First-principles data

DFT (r2SCAN) run on ScPdSi [Pnma, no. 62], substitutional germanium impurity at the silicon site, 1 out of 8 finished: substitution energy = 0.1 eV
DFT-LDA run on Zn2GaNO2 [Cmc21, no. 36], substitutional lead impurity at the gallium site, 1 out of 6 (remark: doubtful: it includes the strain energy of another functional's geometry) finished: substitution energy = 3.8 eV
hybrid DFT (HSE06) run on Pb4SnSTe4 [Cm, no. 8], substitutional antimony impurity at the tellurium site (site 4 of 4), 1 out of 12 (remark: doubtful: it includes the strain energy of another functional's geometry) finished: substitution energy = 1.3 eV
DFT (r2SCAN) run on Mg3RhPd2Ga3 [P-62m, no. 189], substitutional calcium impurity at the magnesium site, 1 out of 9 finished: substitution energy = -0.1 eV